Crystal, Symmetry, Functional, Optical absorption per unit volume of a small spherical particle in water between 400 and 700 nm [μm²/μm³], Optical absorption per unit volume of a small spherical particle in water between 700 and 1350 nm [μm²/μm³]
SrMgAg4Al2, R-3m, r²SCAN, 26, 2.5
Y2Pd5Pt5, Pmmm, r²SCAN, 16, 4.0
La2Ir3Ge5, Ibam, r²SCAN, 13, 6.4
MgMnP, P4/nmm, r²SCAN, 13, 5.0
Hf3ZrZn2, P4/mmm, r²SCAN, 14, 4.7
Zr3NiSi3, C2/m, r²SCAN, 13, 5.1
Mg2Ag5In2, Amm2, r²SCAN, 9.6, 3.8
Cu7Zn, Fm-3m, r²SCAN, 28, 0.86
Fe3Co3Ni2, Immm, r²SCAN, 13, 5.0
antiperovskite Ho3InN, -, r²SCAN, 14, 1.7
Ba2Mg12Al5, R-3m, r²SCAN, 10, 2.7
Pd8B2As, C2/m, r²SCAN, 18, 6.6